Computed values

Formula  Case  Method  Remark  Result
formation of Ta(NH2)* and (CH3)3CNH* from Ta((CH3)3CNH)(NH2)* on the N-terminated (10-11) facet of ε-phase TaN  -  RPBE//rev-vdW-DF2  this method puts whole depositions too far uphill  ΔE_rxn (species adsorbed separately) 0.15 eV
the reaction CH2C* → CH2* + C* on Si-terminated CoSi2(111)  -  r²SCAN+rVV10//rev-vdW-DF2  not checked against measurements; the surface itself rearranges  ΔE_rxn (species adsorbed separately) 0.73 eV
Ti(0001) with 3.4 Br per nm² on its terrace  etch step *TiBr + *Br → TiBr2(g) (the Ti is an adatom, and takes Br from the terrace), 1.19 nm² cell  RPBE//r²SCAN+rVV10  not checked against measurements; its electronic state is in doubt; r2SCAN+rVV10's magnetism here may be an artefact; the open-shell product is less sure  reaction energy including product desorption 3.61 eV; energy of the desorbed gaseous product relative to its adsorbed state 3.69 eV
Al(Me-amd)(C2H5)2* dissociation into Al(Me-amd)(C2H5)* and C2H5* on Al/Rh-terminated RhAl(110)  Me-amd: N,N'-dimethylacetamidinate  optB88-vdW//rev-vdW-DF2  this method puts whole depositions too far uphill  ΔE_rxn (species adsorbed separately) -0.31 eV
reaction Ir(MeCp)(chd)* + O* → Ir(chd)* + cyclo[C(CH3)(O)CHCHCHCH]* on Ir(211)  chd: 1,3-cyclohexadiene  RPBE//rev-vdW-DF2  this method puts whole depositions too far uphill  ΔE_rxn (species adsorbed separately) -0.68 eV
H/Si0.5Ge0.5(100)-(2×1) (two H per dimer, one on each atom)  reaction Si-H* + Ru(tmm)(CO)3 → Si-Ru(CO)3(tmm·H)* (Ru(tmm)(CO)3 = tricarbonyl(trimethylenemethane)ruthenium), 1.22 nm² cell  ωB97M-V//r²SCAN+rVV10  not checked against measurements; one random arrangement of the alloy  reaction energy with the products still adsorbed, referenced to the separated reactants -0.97 eV
H atom transfer from adsorbed CH2OH to the Al-terminated RuAl(100) surface, leaving CHOH*  -  optB88-vdW//rev-vdW-DF2  not checked against measurements  ΔE_rxn (species adsorbed separately) 1.11 eV
clean rhodium (111) surface  reaction H2 → H* + H*, 0.99 nm² cell  optB88-vdW//r²SCAN+rVV10  not checked against measurements; its electronic state is in doubt; r2SCAN+rVV10's magnetism here may be an artefact  reaction energy with the products still adsorbed, referenced to the separated reactants -0.87 eV
clean molybdenum (110) surface  reaction [S]* + Mo(CO)6 → [S]Mo(CO)5* + CO at a full inhibitor layer of hexanethiol (bound by HexSH → C6H13* + S* + ½ H2; 2.6 per nm²), 1.54 nm² cell  rev-vdW-DF2//r²SCAN+rVV10  not checked against measurements; the separated products may be too high  ΔE_rxn (separated reactants → separated products) 0.24 eV
the reaction Co(CH3NC(CH3)NCH2)* → Co* + CH3NC(CH3)NCH2* on Co/Si-terminated CoSi(100)  -  r²SCAN+rVV10//rev-vdW-DF2  this method puts whole depositions too far uphill; the energy of spin polarization is rev-vdW-DF2's; the slab's lower magnetic state isn't used  ΔE_rxn (species adsorbed separately) 0.40 eV
borophosphosilicate glass with three B and two P to 14 Si (modelled as Si28B6P4O75)  reaction P-O + H2O → P-OH + H-O of one molecule with one P-O bond, lowest found in a search over such bonds  r²SCAN on r²SCAN+rVV10 geometries  the same calculation in r2SCAN+rVV10 missed its lab check on reaction energies; the glass is a bond-switching model  ΔEr with respect to the isolated gas molecule and the empty glass host (exothermic if < 0) -0.59 eV
H atom transfer from adsorbed CH3CH2CH3 to the Si-terminated Mo3Si(110) surface, leaving CH3CH2CH2*  -  rev-vdW-DF2  not checked against measurements  ΔE_rxn (species adsorbed separately) 0.20 eV
reaction O2* → 2 O* on Ru(0001) precovered with 2.0 tmm per nm²  1.02 nm² cell, tmm: trimethylenemethane  RPBE//rev-vdW-DF2  not checked against measurements; an adsorbed state may be short-lived; it may split as it lands  ΔE_rxn (species adsorbed separately) -3.37 eV
Si(100)-(2×1) passivated with one Cl per dimer atom (two per dimer)  etch step (*Si)SiCl3 → *SiCl + SiCl2(g) (SiCl2 leaving; once the site has reacted with 2 Cl2), 1.18 nm² cell  r²SCAN+rVV10  this method missed its lab check on desorption; includes the strain of a crowded layer  reaction energy including product desorption 0.81 eV; energy of the desorbed gaseous product relative to its adsorbed state 0.16 eV
reaction Rh(Me-amd)(CO)2* → Rh(CH3NC(CH2)NCH3)(CO)2* + H* on Si-terminated MnP-type RhSi(011) (axes b < a < c)  Me-amd: N,N'-dimethylacetamidinate  rev-vdW-DF2  this method puts whole depositions too far uphill  ΔE_rxn (species adsorbed separately) 0.15 eV
the reaction CO* → C* + O* on Si-terminated hexagonal MoSi2(10-11)  -  RPBE//rev-vdW-DF2  not checked against measurements  ΔE_rxn (species adsorbed separately) -0.52 eV